Calculated properties

- Bi4S3Te3 (C2/m), freestanding sheet, 1 layer: LDA CBM depth below vacuum 5.25 eV
- (110)-oriented PtRbCsCl6 surface (F-43m), 14.7 Å film: PBE CBM depth below vacuum 4.89 eV
- (010)-oriented GeSiO4 surface (Cmmm), 12.3 Å film: LAK CBM depth below vacuum 5.19 eV
- (110)-oriented zinc-blende GaP surface (F-43m), 11.5 Å film: LDA CBM depth below vacuum 4.44 eV [experimental value: electron affinity = 3.45 eV (single crystal, (110) face, cleaved surface, approximate preliminary value, photoemission)]